DFT results

1. splitting of SiBr2CH3* into co-products CH3* and SiBr2* on the (110) face of molybdenum: harmonic transition-state theory on r2SCAN+rVV10//rev-vdW-DF2 (remark: the same calculation in rev-vdW-DF2 missed its lab check on barriers; the path may rise further; only an estimate, as no saddle converged; further bonds break past the saddle) log₁₀ of the forward rate constant k_f (s⁻¹) at 200 °C 10.9, log₁₀ of the forward rate constant k_f (s⁻¹) at 300 °C 11.1, log₁₀ of the forward rate constant k_f (s⁻¹) at 400 °C 11.3, log₁₀(k_−1/s⁻¹), reverse step, per site with θ = 1 for each reacting adsorbate, T = 300 °C -3.5
2. BHCl* → BH* + Cl* on Ru(0001): harmonic transition-state theory on optB88-vdW//rev-vdW-DF2 (remark: the same calculation in rev-vdW-DF2 missed its lab check on barriers) log₁₀ of the forward rate constant k_f (s⁻¹) at 200 °C 8.9, log₁₀ of the forward rate constant k_f (s⁻¹) at 300 °C 9.6, log₁₀ of the forward rate constant k_f (s⁻¹) at 400 °C 10.0, log₁₀(k_−1/s⁻¹), reverse step, per site with θ = 1 for each reacting adsorbate, T = 300 °C 4.6